DFT results

According to CCSD(T)//ωB97X-D3(BJ), the gas-phase abstraction CuCl + H → Cu + HCl (remark: the same calculation in ωB97M-V missed its lab check on transition metals' reaction enthalpies) has an enthalpy change of the reaction at 298 K of -62.8 kJ mol⁻¹.

According to RPBE + transition-state theory with r2SCAN vibrations, calcium disilicide (CaSi2) (No. 166) (Si-rich by 0.2 at.%) (remark: the same calculation in r2SCAN missed its lab check on diffusion in compounds; a lower path may exist) has an Arrhenius activation energy of the basal-plane mass-transport diffusion coefficient of Si (not the tracer coefficient) at 300 °C of 1.46 eV, a base-10 logarithm of the in-plane (basal) diffusion coefficient of Si for net transport rather than tracer motion, in cm²/s, at 100 °C of -19.3, a base-10 logarithm of the in-plane (basal) diffusion coefficient of Si for net transport rather than tracer motion, in cm²/s, at 300 °C of -13.0 and a base-10 logarithm of the in-plane (basal) diffusion coefficient of Si for net transport rather than tracer motion, in cm²/s, at 400 °C of -11.1.

At the r²SCAN level, the 96 O atoms in amorphous InGaZnO4 (cooled at 270 K/ps) (defect-free, quenched sample 4) (remark: not checked against measurements; a learned potential made the glass) shows an initial-state ΔBE(O 1s), avg. of the 6 atoms bonded to 2 Ga + 1 Zn vs. avg. of all O of 0.19 eV, an initial-state O 1s core-electron binding energy (CEBE) relative to the mean of all O atoms, averaged across the 3 with bonds to 3 Ga of 0.22 eV, an initial-state ΔBE(O 1s), avg. of the 3 atoms bonded to 1 Ga + 3 Zn vs. avg. of all O of 0.08 eV, an initial-state ΔBE(O 1s), avg. of the 8 atoms bonded to 2 In + 1 Ga vs. avg. of all O of -0.24 eV, an initial-state ΔBE(O 1s), avg. of the 3 atoms bonded to 2 In + 2 Ga vs. avg. of all O of 0.01 eV and an average initial-state O 1s XPS chemical shift from the overall mean binding energy for the 4 atoms coordinated to 2 In, 1 Ga and 1 Zn of 0.11 eV.

At the PBEsol + Boltzmann transport level, Cu2CaSi2 (No. 139) (remark: the same calculation in r2SCAN missed its lab check) shows a ρ_ph along the a axis at 673 K of 23.4 μΩ·cm, a ρ_ph along the c axis at 673 K of 16.5 μΩ·cm and a direction-averaged phonon-limited resistivity at 673 K of 20.6 μΩ·cm.

At the PBE0-D3(BJ) on a saddle from the learned potential OrbMol-v2 level, the formation of RhH2Cl3 from RhCl3 and H2 by gas-phase oxidative addition (remark: not checked against measurements; DFT didn't confirm this saddle; a ground state's spin is unsure; a far lower saddle may exist) shows an E_el(TS) − E_el(separated reactants) for singlet step 1 of 2 of -3.1 kJ mol⁻¹.

At the r2SCAN-D4//ωB97X-D3(BJ) level, the polar dissociation of an isolated OsOF molecule to OsO⁺ and F⁻ by electron impact (remark: not checked against measurements; a ground state's spin is unsure) shows a thermochemical threshold at 0 K of 10.75 eV.

According to PBEsol ΔSCF on r2SCAN+rVV10 geometries, a C atom (in CO; bonded to O, and to N and Si of the surface) of reacted CO (turned into CH2NO (with NH2 from the slab, on Si)) on Si(100)-(2×1), with one NH2 and one H on each dimer, and every NH2 on the same side of the row (coverage 0.85 per nm²) (remark: not checked against measurements; other products may be lower; less sure, as electrons probably drifted into a level that the hole pulls down) has a C 1s core-level shift with respect to O-bound C in gaseous CO of -5.43 eV.

At the PBE0-D3(BJ)//ωB97X-D3(BJ) level, the polar dissociation of an isolated SiF(OSiH3) molecule to Si(OSiH3)⁺ and F⁻ by electron impact (remark: not checked against measurements) shows a thermochemical threshold at 0 K of 9.49 eV.

According to a collision-limit estimate on CCSD(T)//PBE0-D3(BJ), the gas-phase reaction SeHMe → SeMe + H (remark: not checked against measurements) has an upper-limit estimate of log10(k_∞ / s⁻¹) at T = 200 °C of -18.9, an upper-limit estimate of log10(k_∞ / s⁻¹) at T = 300 °C of -12.8 and an upper-limit estimate of log10(k_∞ / s⁻¹) at T = 400 °C of -8.5.

At the PBEsol level, polar orthorhombic (Pca21) ZrO2 with Ce on 6.25% of the cation sites (coherently strained (111) film, +1% biaxial, disorder represented by one Zr30Ce2O64 quasirandom cell, single ferroelectric domain, 1-axis long, 3-axis parallel to the fluorite-referenced polarization) (remark: not checked against measurements) shows a 33 component of the piezoelectric stress tensor e of -1.51 C/m2, a 31 component of the piezoelectric stress tensor e of -1.80 C/m2, a 32 component of the piezoelectric stress tensor e of -1.82 C/m2, a 15 component of the piezoelectric stress tensor e of -0.27 C/m2 and a 24 component of the piezoelectric stress tensor e of 0.79 C/m2.

According to r²SCAN, a Ga atom (bonded to 4 O at 1.81 to 1.90 Å) (the lower in coupling of 2 such) in amorphous ternary oxide containing gallium and zinc in a mole ratio of 2 to 1 (quenched structure 1, no defects) (remark: such values missed their lab check; a learned potential made the glass) has a nuclear quadrupole coupling constant C_Q of ⁷¹Ga of 14.7 MHz and a quadrupole asymmetry parameter η of 0.87.

At the r2SCAN+rVV10 level, polar orthorhombic ZrO2 (space group 29) with cation-site Sc at 6.25% and compensating O vacancies on 1.56% of the O sublattice ((111) film, +1% biaxial strain, Zr30Sc2O63 SQS cell, homogeneous polarization switching via Pbcm with O crossing the cation planes) (remark: this method missed its lab check; real films switch at far lower fields) shows an E_c (intrinsic, max. path slope, forward) of 15.2 MV/cm and an E_c (intrinsic, max. path slope, backward) of 15.1 MV/cm.

According to HSE06 on r2SCAN geometries, a Zn atom (neighbours O at 1.91, 1.97, 1.97 and 2.02 Å; nearest metal Zn at 2.74 Å; 4.38 Å from the defect) at an O vacancy (charge +1; the missing O was bonded to 2 Ga and 1 Zn; nearest metals Ga at 1.7 Å, Ga at 1.7 Å, Zn at 2.2 Å, Zn at 2.7 Å and Zn at 3.6 Å) in amorphous Ga-Zn oxide (Ga:Zn = 1:2) (remark: a learned potential made the glass; this form is never the stable one in HSE06) has a s-orbital spin population in the atom's PAW sphere of 0.001 electrons, an on-site p spin magnetisation within the PAW radius of 0.002 electrons and a d spin density integrated over the atom's PAW sphere of 0.002 electrons.

According to LDA, an uncharged 180° domain wall in an NbOI2-type monolayer of NbOBr2 (at +4% strain along the metal-oxygen chain axis with the other axis held, started between two pairs of chains, two walls per 2 cells) (remark: not checked against measurements; the wall may be at a saddle, and functionals differ widely) has a domain-wall energy per unit length (negative when stripes are favoured) of 0.86 meV/Å and a max. polar off-centering between DWs divided by the monodomain value of 0.99.

At the LAK + Boltzmann transport level, H adatom on Si-terminated CoSi2(100) (fluorite structure), one per surface cell (simulation cell covering 113 Å² of surface) (remark: the same calculation in r2SCAN missed its lab check on pure metals; the bare face reconstructs in this cell) shows a diffusivity of surface scattering, 1 - p (0 if perfectly specular) of 0.557, a Δρ·d per surface, thick-film limit of 9.06 μΩ cm nm, a diffuse scattering cross-section per defect, σ_diff of -9.4 Å² and a rise in ρd above the clean-surface value, normalised to one defect per nm² of -1.53 μΩ cm nm.

According to r2SCAN+rVV10, a C atom (in C5HF6O2; bonded to 3 F and C; C-F 1.33 to 1.35 Å, C-C 1.56 Å) of reacted hexafluoroacetylacetone (enol) (split into C5HF6O2 (on Ga and O) and H (on O)) on pristine β-Ga2O3(010) (adsorption density 0.73 nm⁻²) (remark: the surface is metastable, as it has a lower form; other products may be lower) has a height along the surface normal, measured from the adsorbate-free slab's topmost heavy atom of 2.5 angstrom.

According to r2SCAN+rVV10, the reaction Si-CH3 + H2O → Si-OH + CH4 of one molecule with one Si-CH3 bond in organosilicate glass (SiCOH) with one methyl group to three Si (modelled as Si30C10O55H30) (at one 1.83 Å bond picked as typical, with the attacked Si bonded to O at 1.61, O at 1.63, O at 1.65 and C at 1.83 Å, and the leaving C to 3 H and 1 Si at angles of 110°, 111° and 112° to the bond) (remark: not checked against measurements; the glass is a bond-switching model) has an energy of the molecular precursor state relative to the gas-phase molecule plus the empty glass of -0.44 eV.

According to r2SCAN+rVV10, Ti-doped t-ZrO2 (P42/nmc, 3.12% Ti on cation sites) (0 GPa, Zr31TiO64 quasirandom supercell, single configuration) has an average Z*_Born(Ti) of 5.02 e, an average Z*_Born(Zr) of 5.46 e and an average Z*_Born(O) of -2.72 e.

According to optB88-vdW//rev-vdW-DF2, SiCl2F adsorbed on Si-terminated ZrSi2(021) (axes c < a < b) (remark: the same calculation in rev-vdW-DF2 missed its lab check) has a formation energy (gas-phase reference states: HF, SiH4, HCl, H2) of -4.03 eV.

According to PBEsol, TiO2:Mg,H (rutile, 1 Mg_Ti + 2 H_i in 16 f.u.) (space group P1, lowest-energy configuration sampled, fully relaxed at zero pressure, a ≤ b in the parent rutile frame) (remark: not checked against measurements; the rutile cell can't hold a distortion that may lower it; functionals disagree on whether it's polar; the cell is polar, so this may be a frozen ferroelectric's response; undoped rutile TiO2 comes out much too soft; includes local shifts around the defects) has an ionic polarization P_ion (nominal charges) of 1.4 μC/cm².

At the HSE06 on r2SCAN geometries level, an O atom (bonded to 1 In, 1 Ga and 1 Zn; 2.92 Å from the defect) at an O vacancy holding one H (charge -1; as H on metal; the missing O was bonded to 1 In, 1 Ga and 2 Zn; nearest metals Ga at 1.7 Å, Zn at 2.1 Å, In at 2.5 Å, Zn at 2.9 Å and Zn at 3.5 Å) in amorphous indium gallium zinc oxide with an atomic ratio of In:Ga:Zn = 4:2:3 (remark: such values missed their lab check; a learned potential made the glass; it may ionize in a larger cell; metals trap two of the electrons, and in HSE06 such forms are almost never as stable as charge +1) shows a ¹⁷O quadrupole coupling constant (C_Q) of 5.28 MHz.

At the rev-vdW-DF2//r2SCAN+rVV10 level, the reaction P (adatom) + Si (top layer) → P (top layer) + Si (adatom) (incorporation of an adatom) on clean strained-Si (001) surface (2×1, −3.0% in-plane strain) (2.22 nm² slab cell) (remark: not checked against measurements) shows an incorporation energy ΔE (exothermic negative) of -0.46 eV.

At the r2SCAN on r2SCAN+rVV10 geometries level, a C atom (in CO; bonded to O, and to N of the surface) of reacted CO (turned into CNO (with N from the slab, on Ta)) on TaN(100) (cubic, clean, distorted) (adsorption density 0.65 nm⁻²) (remark: the thin slab distorts; the surface is metastable, as it has a lower form; includes a rearrangement of the slab; other products may be lower) shows a Bader effective charge of carbon in the ground state of 1.85 e, a net Bader charge of the core-ionized carbon atom, core-hole charge included of 0.21 e and a screening electrons gained by the adsorbate with the core hole (Bader count, which overstates charge transfer) of 1.97.

According to r2SCAN+rVV10, one Pd atom on free-standing pristine monolayer 1T-PtSe2 (where it lands) (remark: this method missed its lab check) has a normal distance to the central plane of the 2D layer of 2.78 angstrom.

According to r2SCAN with semicore states, a Ga atom (bonded to 4 O at 1.84 to 1.90 Å) in amorphous indium gallium zinc oxide with an atomic ratio of In:Ga:Zn = 1:2:1 (quenched structure 3, no defects) (remark: such values missed their lab check; a learned potential made the glass) has a nuclear quadrupole coupling constant C_Q of ⁷¹Ga of 20.5 MHz.

At the transition-state theory on optB88-vdW//r2SCAN+rVV10 level, the reaction Ru(tmm)(CO)3 → C7H5O3Ru* + H* (by C-H scission; Ru(tmm)(CO)3 = tricarbonyl(trimethylenemethane)ruthenium) at a full inhibitor layer of butanethiol (bound by BuSH → C4H9* + S* + ½ H2; 2.7 per nm²), less one molecule per cell, on pristine W(110) (10 Pa gas pressure, 1.48 nm² cell) (remark: not checked against measurements; a lower path may exist; from a constrained structure, not a true saddle; no path to this product was searched; other bonds change too; the inhibitors move aside, over an unknown barrier; the top may be a constrained point on the way into the layer; with estimated vibrations) shows a log10 of the net rate per site in s⁻¹ at 150 °C, for this reaction in the absence of competing ones of -14.4, a log10 of the net rate per site in s⁻¹ at 250 °C, for this reaction in the absence of competing ones of -9.1 and a log10 of the net rate per site in s⁻¹ at 350 °C, for this reaction in the absence of competing ones of -5.5.

According to r2SCAN+rVV10//rev-vdW-DF2, the reaction SiI2CH3* → SiICH3* + I* on Si-terminated tetragonal WSi2(112) (remark: not checked against measurements) has a ΔE_rxn (species adsorbed separately) of -0.57 eV.

At the rev-vdW-DF2//r2SCAN+rVV10 level, Si(OEt)4 adsorbed on fluorinated wurtzite ZnO(10-10), with 11.9 F per nm² (adsorbed without dissociation, 0.50/nm²) (remark: not checked against measurements; the surface is metastable, as it has a lower form; a bond of the surface opens) shows an energy of adsorption, negative when adsorption is favorable of -1.41 eV.

According to r²SCAN, an O atom (bonded to 3 In; 3.48 Å from the defect) at interstitial H (charge -1; as H on metal; nearest metals Ga at 1.6 Å, In at 2.2 Å, Ga at 3.0 Å, Zn at 3.0 Å and Ga at 3.3 Å) in amorphous indium gallium zinc oxide with an atomic ratio of In:Ga:Zn = 2:3:1 (remark: such values missed their lab check; a learned potential made the glass; usually not the lowest form at this charge; includes a lasting rearrangement of the glass; the sign means little, as η is near 1) has a ¹⁷O quadrupole coupling constant (C_Q) of 4.23 MHz and a quadrupole asymmetry parameter η of 0.96.

According to r2SCAN+rVV10, SiMe2(NMe2)2 adsorbed on TiN(111), with a full layer of O in the places of the next N, and H on one O in three (adsorbed without dissociation, 1.08/nm²) (remark: not checked against measurements; an idealized termination; at best metastable, as a reacted form is lower in r2SCAN+rVV10) has an energy of adsorption, negative when adsorption is favorable of -1.20 eV.

According to r2SCAN + T-matrix and Boltzmann transport, a Cu interstitial in zincblende gallium phosphide (No. 216) (1×10²⁰ cm⁻³ of defects in the +1 charge state, neglecting phonon-carrier scattering) (remark: this method missed its lab check on dopants that give free carriers; the defect's scattering is probably a little low; may not be converged in the phonon mesh) has a κ_L (300 K, massless defect, IFC perturbation only) of 59.3 W/(m K).

At the rev-vdW-DF2 level, an ordered monolayer of the phosphonic acid C8H19O3P (R-PO(OH)2 → RPO3H* + ½ H2, R = octyl) on clean gold (111) surface (grafting density 3.92 molecules/nm², 2 per simulation cell) (remark: this kind of calculation missed its lab check; such changes were mostly too negative; without the herringbone reconstruction) shows a work function shift ΔΦ on coating of -0.67 eV.